Computed values

Formula, Symmetry, Case, Functional, Remark, Substitution energy [eV]
ordered Ta0.6Nb0.4, C2/m, "molybdenum incorporated on the tantalum sublattice (Mo_{Ta}) (site 2 of 2), 1 in every 15 substituted", PET-OMat-S (machine-learned potential), -, -0.21
SiC, Pmm2, "gallium incorporated on the carbon sublattice (Ga_{C}) (next to 4 C), +2.4% (010) epitaxial strain, dopant fraction 1/16", TPSS, doubtful: it includes the strain energy of another functional's geometry, -2.73
demicheleite-(I) (BiSI), Pnma, "Hf substituting for Bi, 1 in 8", r2SCAN+rVV10, doubtful: it includes the strain energy of another functional's geometry, -1.52
AuAlAsBr, Cc, "silicon incorporated on the aluminum sublattice (Si_{Al}), 1 in every 8 substituted", r2SCAN meta-GGA, doubtful: it includes the strain energy of another functional's geometry, 2.08
TiSnF8, Cmmm, "Bi substituting for Ti, 1 in 4", DFT-LDA, doubtful: it includes the strain energy of another functional's geometry, 8.68
AlB4Sb5, Cm, "sulfur incorporated on the antimony sublattice (S_{Sb}) (site 2 of 5), 1 in every 15 substituted", PET-OMAD-S (machine-learned potential), -, 0.67
D019 MgCd3, P63/mmc, "Li substituting for Cd, 1 in 18", PET-OMat-S (machine-learned potential), -, -0.50
Ga2AlP2As, P3m1, "silicon incorporated on the phosphorus sublattice (Si_{P}) (next to 3 Al and 1 Ga), 1 in every 8 substituted", GGA-PBEsol, doubtful: it includes the strain energy of another functional's geometry, 2.17